DFT results

| Crystal | Space group | System | Method | Remark | Result |
|---|---|---|---|---|---|
| trigonal NiSrTeO6(11-20) slab | P312, trigonal | 7.5 Å thick film | PBEsol+DMFT | - | long-time d-shell moment in the paramagnet (maximum over sites) 0.035 μB; max. d-shell μ_inst 1.194 μB |
| monoclinic BiSnAg2Te4 | P2/m, monoclinic | - | r2SCAN+SOC | - | density of states within about 0.4 eV of the Fermi energy 0.305 states/eV per atom |
| tetragonal RuO2 | P42/mnm, tetragonal | neutral vacant oxygen site, O-rich case, periodic cell with 24 atoms | SevenNet-l3i5 (machine-learned potential) | - | formation energy E_f 3.4 eV |
| orthorhombic Ga8Rh5IrLa4Mg2 | Fmm2, orthorhombic | - | DFT-PBEsol | - | formation energy referenced to the P-4m2 phases of MgLa2Ir3Ga4 and MgLa2Rh3Ga4 0.311 meV per atom |
| tetragonal InIr4Ti3 | P4/mmm, tetragonal | neutral vacant titanium site (site 2 of 3), 32 atoms per supercell | DFT-PBEsol | - | density of states within about 0.4 eV of the Fermi energy 0.543 states/eV per atom |
| tetragonal GaMnGe | P4/nmm, tetragonal | manganese-site chromium, 1 in every 8 substituted | SCAN+rVV10 | doubtful: it includes the strain energy of another functional's geometry | substitution energy E_sub -0.1 eV |
| tetragonal Nb4TaCN4(110) slab | I4mm, tetragonal | 4.4 Å thick film | DFT-r2SCAN | - | average nearest-neighbor distance 2.156 Å; z_max − z_min of the slab's atomic positions 2.616 Å; shortest interatomic contact 2.106 Å |
| tetragonal Fe2USi2(100) slab | I4/mmm, tetragonal | 3.9 Å thick film | SOGGA | - | density of states within about 0.2 eV of the Fermi energy 0.800 states/eV per atom; maximum site-projected spin moment 0.001 μB |
| Hf3S4Se2 | P31m | - | rev-vdW-DF2 | - | orientationally averaged effective hole mass (harmonic average) 0.328 m0 |
| bcc Fe | - | substitutional palladium dopant, 1 in every 32 substituted | DFT-PBEsol | - | substitution energy E_sub 0.7 eV |
| InGa2N2As | P3m1 | neutral Ga vacancy (next to 1 N), 24-atom cell, from the pure elements | DFT-r2SCAN | - | formation energy E_f 1.8 eV |
| tetragonal Cu4Ag(110) slab | I4/mmm, tetragonal | 7.5 Å thick film | DFT-r2SCAN | - | WF 4.5 eV |